monoclinic In₈Bi₃P₅ (indium bismuth phosphide) [C2, monoclinic] by DFT (r2SCAN) => mean interatomic distance between bismuth and its 4 nearest neighbouring atoms 2.846 Å, mean interatomic distance between phosphorus and its 4 nearest neighbouring atoms 2.618 Å
monoclinic BaBiO₄Sb [C2/m, monoclinic] by rev-vdW-DF2 => mean interatomic distance between bismuth and its 4 nearest neighbouring atoms 2.217 Å, mean interatomic distance between antimony and its 4 nearest neighbouring atoms 2.120 Å
triclinic Ag₂As₅BiSi₄ [P1, triclinic] by DFT (r2SCAN) => mean interatomic distance between bismuth and its 4 nearest neighbouring atoms 2.710 Å
Rb2Mg2BiAs [Imma] by hybrid DFT (HSE06) => mean interatomic distance between bismuth and its 4 nearest neighbouring atoms 2.994 Å
Ba2Bi3SbO8 [Cm] by rev-vdW-DF2 => mean interatomic distance between bismuth and its 4 nearest neighbouring atoms 2.216 Å, mean interatomic distance between antimony and its 4 nearest neighbouring atoms 2.134 Å